{"compound": "YAcNpO6", "space_group": "P-31c, trigonal", "method": "r²SCAN", "calculated electronic band gap [eV]": 2.2}
{"compound": "Hf2Fe2Al", "space_group": "Cmmm, orthorhombic", "method": "r²SCAN", "magnetic moment per atom [μB per atom]": 0.7}
{"compound": "Ag2HgSnSeS3", "space_group": "Cm, monoclinic", "method": "r2SCAN+rVV10", "Sn 5p orbital occupancy per atom": 2.0, "Se 4p orbital occupancy per atom": 4.7, "DOS-weighted average of E − E_VBM over occupied Se 4p states [eV]": -2.82, "S 3p orbital occupancy per atom": 4.8, "DOS-weighted average of E − E_VBM over occupied S 3p states [eV]": -3.22}
{"compound": "Y3CuGe2", "space_group": "Pnma, orthorhombic", "method": "r²SCAN", "shortest Cu–Ge distance [Å]": 2.51, "shortest Y–Cu distance [Å]": 2.82, "shortest Y–Ge distance [Å]": 2.96}
{"compound": "CuAsO4", "space_group": "I-4", "method": "r²SCAN", "mean atomic volume [Å³ per atom]": 13}
{"compound": "LiSrPuSe3", "space_group": "P21/m, monoclinic", "method": "r2SCAN+rVV10", "saturation magnetisation μ_0M_s [T]": 0.36}
{"compound": "nickel antimony sulfide (NiSbS)", "space_group": "P21/c, monoclinic", "method": "r²SCAN", "abs(m_spin) on Ni (SOC) [μ_B]": 0.27}
{"compound": "Ni3Ru2Ir4", "space_group": "C2/m, monoclinic", "method": "HSE06", "calculated electronic band gap [eV]": 0.0}